Computed values

crystal & space group & system & method & remark & result \\
\hline
zinc monoxide (ZnO) & - & Mg_Zn–Si_Zn pair, charge +2, atom: O with 1 Si at 1.67 Å, 1 Mg at 2.06 Å and 2 Zn at 2.15 Å, 1.7 Å from the defect & r2SCAN ΔSCF & such values missed their lab check & core-level O 1s binding-energy shift (relative to the perfect crystal) 2.22 eV; initial-state part of the O 1s shift (relative to the perfect crystal) 1.65 eV; final-state (screening) part of the O 1s shift (relative to the perfect crystal) 0.57 eV \\
reduced-density amorphous InGaZnO4 (ρ = 5.24 g cm⁻³) & - & O atom (bonded to 2 In and 1 Ga at 1.82 to 2.23 Å), defect-free, quenched sample 3 & DFT-r2SCAN & such values missed their lab check; a learned potential made the glass; the sign means little, as η is near 1 & quadrupole coupling C_Q of ¹⁷O 4.59 MHz; field-gradient asymmetry η 0.93 \\
the gas-phase dissociative electron attachment e⁻ + PhCF3 → Ph⁻ + CF3 & - & parent molecule: trifluoromethylbenzene & r2SCAN-D4//ωB97X-D3(BJ) & not checked against measurements & thermochemical threshold energy at 0 K 3.50 eV \\
Pca2₁ ZrO2 with 3.12% Y on cation sites and 1.56% F on anion sites & - & stress-free, one quasi-random Zr31YO63F cell, single domain, axis 1 the long one and 3 along the polarization as counted from fluorite & r2SCAN+rVV10 & not checked against measurements & piezoelectric constant e33 -1.61 C/m²; piezoelectric constant e31 -1.62 C/m²; piezoelectric constant e32 -1.86 C/m²; piezoelectric constant e15 -0.25 C/m²; piezoelectric constant e24 0.72 C/m² \\
cyclo[CH2CH2CH2CH2CH2CH]* + * → cyclo[CH2CH2CH2CH2CHCH]* + H* over Mo(111) & - & - & harmonic transition-state theory on r2SCAN+rVV10//rev-vdW-DF2 & the same calculation in rev-vdW-DF2 missed its lab check on barriers & log10 of the forward rate constant in s⁻¹ (200 °C) 10.0; log10 of the forward rate constant in s⁻¹ (300 °C) 10.5; log10 of the forward rate constant in s⁻¹ (400 °C) 11.0; log10 of the backward rate constant in s⁻¹ (300 °C, per site at unit coverages) 5.1 \\
amorphous Ga2O3 & - & Ga atom (bonded to 4 O; 4.00 Å from the defect) at an O vacancy (charge 0; the missing O was bonded to 3 Ga; nearest metals Ga at 1.2 Å, Ga at 1.9 Å, Ga at 2.5 Å, Ga at 3.3 Å and Ga at 3.4 Å) & HSE06 on r2SCAN geometries & such values missed their lab check; a learned potential made the glass; includes a lasting rearrangement of the glass & quadrupole coupling C_Q of ⁷¹Ga -20.1 MHz \\
gas-phase GaCl⁺ production via e⁻ + GaCl(PH3) → GaCl⁺ + PH3 + 2e⁻ & - & - & PBE0-D3(BJ)//ωB97X-D3(BJ) & not checked against measurements & thermochemical threshold energy at 0 K 10.00 eV \\
cubic nickel monoaluminide (NiAl) & Pm-3m & migration of the Br interstitial, under 1 bar of Br2, as if the solution stayed dilute and no compound formed & PBEsol + harmonic transition-state theory on rescaled r2SCAN geometries and vibrations & not checked against measurements; the small cell strains the interstitial, raising its energy; the small cell strains the saddle, raising its energy & log10 of the permeability in atoms/(m s) (100 °C) -82.5; log10 of the permeability in atoms/(m s) (400 °C) -37.9; log10 of the permeability in atoms/(m s) (800 °C) -17.2 \\
a-Al2O3 (7.2 OH/nm²) & - & reaction O-H* + SiMe2(nOct)(NMe2) → O-SiMe2(nOct)* + HNMe2 (SiMe2(nOct)(NMe2) = (dimethylamino)dimethyl(octyl)silane), 2.22 nm² cell, gas at 10 Pa & transition-state theory on rev-vdW-DF2//r2SCAN+rVV10 & this method missed its lab check on sticking probabilities; a lower path may exist; crowded by its periodic images; one patch of a glass that a learned potential made; the slab has a lower form & log10 of the net rate per site in s⁻¹, ignoring competing reactions (150 °C) -2.1; log10 of the net rate per site in s⁻¹, ignoring competing reactions (250 °C) -2.7; log10 of the net rate per site in s⁻¹, ignoring competing reactions (350 °C) -3.2; log10 of the net rate per site in s⁻¹, ignoring competing reactions (450 °C) -3.5 \\
the reaction CF2C(O)O* → CFC(O)O* + F* on Ru(0001) & - & - & optB88-vdW//rev-vdW-DF2 & not checked against measurements & reaction energy (each species adsorbed separately) -0.25 eV \\
hydrogenated amorphous carbon (a-C:H) with 36% H (modelled as C96H54) & - & reaction C=C + H2O → C(OH)-CH of one molecule with one C=C bond, at one 1.34 Å bond picked for a low transition state, with the attacked C bonded to 3 C, and the double bond's other C to 1 H and 2 C at angles of 116° and 128° to the bond & r2SCAN on r2SCAN+rVV10 geometries & not checked against measurements; the glass is a bond-switching model & energy of the molecule beside the bond before it reacts (relative to the free gas and the empty glass) -0.17 eV \\
IrF6* dissociation to IrF5* + F* on CH3/Ir(111) with 5.8 CH3 species/nm² & - & 1.03 nm² cell & harmonic transition-state theory on optB88-vdW//rev-vdW-DF2 & the same calculation in rev-vdW-DF2 missed its lab check on clean surfaces' barriers; the saddle has no imaginary mode on a rigid slab; may be too fast, as any rise to the separated fragments isn't counted & log10 of the forward rate constant in s⁻¹ (200 °C) 8.2; log10 of the forward rate constant in s⁻¹ (300 °C) 8.9; log10 of the forward rate constant in s⁻¹ (400 °C) 9.4; log10 of the reaction probability per collision from the gas (300 °C, if the layer doesn't block it) 0.0 \\
Si(001)-(2×1)-H surface & - & reaction Si3H8(g) + H* → SiH3* + Si2H6(g) (exchange with a surface group; the molecule's Si atom gives one of its own H atoms to the leaving group, and takes the surface's) at a surface Si atom, 2.36 nm² cell & RPBE//r2SCAN+rVV10 & not checked against measurements & adsorption energy before reaction (negative if bound) 0.44 eV; reaction energy (from the separated reactants to the separated products) -0.07 eV; reaction energy (from the separated reactants to the adsorbed products, before desorption) 0.19 eV; desorption energy of the gaseous product -0.25 eV \\
the reaction Al(CH3)3I* + Cu* → Al(CH3)2I* + Cu(CH3)* on Al-terminated θ-CuAl2(001) & - & - & harmonic transition-state theory on RPBE//rev-vdW-DF2 & the surface itself rearranges; only an estimate, as no saddle converged & log10 of the forward rate constant in s⁻¹ (200 °C, per site at unit coverages) 3.3; log10 of the forward rate constant in s⁻¹ (300 °C, per site at unit coverages) 5.0; log10 of the forward rate constant in s⁻¹ (400 °C, per site at unit coverages) 6.3 \\
cubic carbon (C) & Fd-3m & coherent twin interface on the (111) plane, under 2% tensile biaxial strain in the plane, repeated every 35 Å & HSE06 on r2SCAN geometries & not checked against measurements; a shift away from the gap comes only from the repetition & calculated band gap narrowing -0.019 eV; valence band edge relative to the perfect crystal's 0.020 eV; conduction band edge relative to the perfect crystal's 0.039 eV \\
stack of orthorhombic Hf0.5Zr0.5O2 between W(001) electrodes & - & interface 1 & DFT-r2SCAN & one small model of the interface; the same calculation in HSE06 failed its lab check on electron barriers & hole barrier from the Fermi level to the oxide's VBM 3.69 eV \\
CHC(C)CHCHC(a) → CHCHC(a) + CHCC(a) at the Si-terminated NiSi2(111) surface & - & - & harmonic transition-state theory on RPBE//rev-vdW-DF2 & the surface itself rearranges & log10 of the forward rate constant in s⁻¹ (200 °C) 2.0; log10 of the forward rate constant in s⁻¹ (300 °C) 3.9; log10 of the forward rate constant in s⁻¹ (400 °C) 5.3; log10 of the backward rate constant in s⁻¹ (300 °C, per site at unit coverages) 5.9 \\
monoclinic HfO2(-111) hydroxylated to 2.3 bridged and 2.3 terminal OH groups/nm² & - & O atom (in CO2; bonded to C, and to Hf of the surface; one of 2 alike) of reacted CO2 (turned into CHO3 (with OH from the slab, on Hf)), coverage 0.76 per nm² & r2SCAN ΔSCF on r2SCAN+rVV10 geometries & its lab check passed, but had no case like this; other products may be lower & core-level O 1s binding energy (from the vacuum level of the adsorbate-free surface, calibrated to one measured line) 537.36 eV; core-level O 1s binding-energy shift (relative to the substrate's own line) 2.15 eV; initial-state part of the O 1s shift (relative to the substrate's own line) 0.80 eV; final-state (screening) part of the O 1s shift (relative to the substrate's own line) 1.35 eV \\
low-k organosilicate glass (SiCOH) with a 1:1 CH3:Si ratio (Si22C22O33H66 supercell) & - & reaction Si-O + HBr → Si-Br + H-O of one molecule with one Si-O bond, at one 1.63 Å bond picked as typical, with the attacked Si bonded to 3 O and 1 C, and the leaving O to 2 Si at an angle of 148° to the bond, before the molecule comes & r2SCAN+rVV10 & the glass is a bond-switching model & Bader charge of the attacked Si 3.15 e; Bader charge of the leaving O -1.65 e \\
hexagonal dipalladium silicide (Pd2Si) & P-62m & 0.2 at.% excess Pd & r2SCAN + transition-state theory with r2SCAN vibrations & this method missed its lab check on diffusion in compounds; the vibrations may not be converged with the k-points; may not be converged with the cell's size; the crystal distorts easily, so it may depend on the cell; may be far off, as the crystal is nearly unstable; a lower path may exist & log10 of the net-transport (not tracer) diffusivity of whole formula units in cm²/s at 100 °C (along c) -14.2; log10 of the net-transport (not tracer) diffusivity of whole formula units in cm²/s at 300 °C (along c) -10.8; log10 of the net-transport (not tracer) diffusivity of whole formula units in cm²/s at 400 °C (along c) -9.9; prefactor of the net-transport (not tracer) diffusivity of whole formula units (along c) 2e-05 cm²/s \\
freestanding (001)-oriented brookite (Pbca) TiO2 film 6 cation layers thick & - & indexed on a 9.2 × 5.4 × 5.1 Å cell, with 7 H2O taken up on each face per 50 Å² cell & LDA on r2SCAN+rVV10 geometries & not checked against measurements; these methods wrongly put other TiO2 phases below rutile & energy relative to the bulk rutile (P42/mnm) phase and free H2O at 0 K -443.8 meV per cation; energy of the crystal that it was cut from relative to the bulk rutile (P42/mnm) phase -31.7 meV per cation \\
a free-standing (110) film of 8 cation layers cut from tetragonal (P42/nmc) ZrO2 & - & indexed on a 3.6 × 3.6 × 5.2 Å cell, with 2 × (O replaced by 2 F) on each face per 26 Å² cell & HSE06 on r2SCAN+rVV10 geometries & not checked against measurements; it may have no barrier to the lower form; only metastable; the k-mesh can miss a band edge & electron affinity (from the bulk band edge, mean of both faces) 3.27 eV \\
the asymmetric 48.9° grain boundary (1 -4 0)/(-10 -2 7) (Σ51) in L12 Al3Sc & - & - & r2SCAN + Landauer transport & this method missed its lab check on pure metals' clean boundaries & specific resistance 2.01 fΩ m²; mean electron reflection probability (incident from the (1 -4 0) grain) 54.1 %; mean electron reflection probability (incident from the (-10 -2 7) grain) 53.0 %; Landauer conductance per area 0.2661 ×10¹⁵ S/m² \\
orthorhombic Rh2Si & Pnma & exchange of a host Rh atom with a neighboring Rh vacancy, 2.8 Å jump with fractional vector -0.18, -0.5, -0.23, from the 4c Rh site whose nearest neighbor is Si at 2.47 Å to the 4c Rh site whose nearest neighbor is Si at 2.39 Å & DFT-PBEsol & not checked against measurements & energy barrier 1.69 eV; energy barrier of the reverse jump 1.66 eV \\